DFT results

The (110) surface of Fe2PtPd (P4/mmm) (3.8 Å film) was studied in HISS (remark: doubtful: the run may have ended in a false, metastable or unconverged electronic or spin state), where its work function equals 4.78 eV.
Within DFT-PBEsol, the (11$\bar{2}$0) KGeVCl$_{6}$ surface (P312) (9.8-Å-thick slab) is found to have a surface energy of 0.19 J/m2.
the (010) In$_{2}$ScN$_{3}$ surface (Immm) (9.3-Å-thick slab) was studied in r2SCAN+rVV10+SOC, where its surface energy equals 1.25 J/m2.
Within DFT-PBEsol, the (11$\bar{2}$0) Sn$_{2}$CuAuPd surface (P3m1) (8.8-Å-thick slab) is found to have a density of states within about 0.2 eV of the Fermi level of 0.397 states/eV per atom.
Within DFT-HSE06, BaBF5 (Amm2) is found to have a lattice constant a of 5.312 Å, a lattice constant b of 4.839 Å, a lattice constant c of 7.678 Å, a density of 4.091 g/cm³, a mean distance to the nearest neighbour of 1.744 Å and a mean distance from Ba to its 13 nearest neighbours of 2.939 Å.
Within HSE12, the point defect $\mathrm{B_{C}}$ (site 1 of 3) in TaZrCrC$_{3}$ (Imm2) (1 out of 15) is found to have a density of states within about 0.4 eV of the Fermi level of 0.135 states/eV per atom, a spin polarisation near the Fermi level of 22.26 %, a net spin moment of the cell of 12.89 μB and a largest spin moment on one atom of 2.534 μB.
Within DFT-PBEsol, the (001) PbPo surface (Fm$\bar{3}$m) (6.6-Å-thick slab) is found to have an electron affinity of 3.51 eV.
Within DFT-r2SCAN, a (110) film of TiMnRhGe (about 13 Å thick) is found to have a largest spin moment on one atom of 4.243 μB.
the (100) FeRuSi surface (Cmcm) (3.8-Å-thick slab) was studied in DFT-HSE06, where its net moment equals 1.22 μB/atom.
A sheet of Pd3NiSe8 (C2/m) (2 layers) was studied in rVV10, where its density of states within about 0.2 eV of the Fermi level equals 0.486 states/eV per atom.
Within DFT-PBEsol, a neutral Mg vacancy (site 2 of 2) in Mg3Pb4S7 (R-3m) (42-atom cell) is found to have a density of states within about 0.4 eV of the Fermi level of 0.294 states/eV per atom.
Within GFN1-xTB (tight binding), GeC (P4$_{2}$/mnm) is found to have a computed band gap of 2.84 eV.
Sn$_{6}$SiGe$_{3}$ (R3m) was studied in PET-OMAD-S (machine-learned potential), where its bulk modulus equals 47 GPa.
Bi substituting for Sn in Sn3PtS7Te (R3m) (1 in 6) was studied in DFT-PBEsol, where its computed gap between filled and empty levels equals 0.000 eV.
The point defect $\mathrm{Zn_{Al}}$ in Al$_{2}$LaGe$_{2}$ (P$\bar{3}$m1) (1 out of 12) was studied in DFT-PBEsol, where its density of states within about 0.4 eV of the Fermi level equals 0.352 states/eV per atom.
Within DFT-HSE06, the (110) surface of Mn2ZnGa (Fm-3m) (8.3 Å film) is found to have a computed band gap of 0.00 eV.
Within r2SCAN+SOC, the (110) WTi$_{2}$ surface (I4/mmm) (13.5-Å-thick slab) is found to have a work function of 4.60 eV.
Within r2SCAN+D3(BJ)-ATM, the point defect $\mathrm{S_{C}}$ in rock-salt TaC (1 out of 27) is found to have a density of states within about 0.4 eV of the Fermi level of 0.314 states/eV per atom.
the (100) Sn$_{2}$Ag$_{2}$La surface (I4/mmm) (9.0-Å-thick slab) was studied in r2SCAN+SOC, where its surface energy equals 1.07 J/m2.
Within DFT-HSE06, a neutral Cr vacancy (site 1 of 2) in ScAgCr2O8 (I-4m2) (36-atom cell, from the pure elements) is found to have a defect formation energy of 8.74 eV.
The (100) surface of Tl2PtCl5Br (I4mm) (6.9 Å film) was studied in DFT-r2SCAN, where its electron affinity equals 5.24 eV.
Mg substituting for Bi (next to 1 Sb and 5 Se) in Bi3SbSe3 (P21/m) (1 in 12) was studied in MACE-MPA-0 (machine-learned potential), where its substitution energy equals -1.32 eV.
Within DFT-r2SCAN, a neutral Al vacancy in TiMn2Al (P4/mmm) (32-atom cell) (remark: doubtful) is found to have a density of states within about 0.4 eV of the Fermi level of 0.624 states/eV per atom, a spin polarisation near the Fermi level of -34.49 %, a net spin moment of the cell of 29.92 μB and a largest spin moment on one atom of 2.813 μB.
The (11-20) surface of BaAgP (P63/mmc) (4.4 Å film) was studied in DFT-HSE06, where its surface energy equals 0.67 J/m2.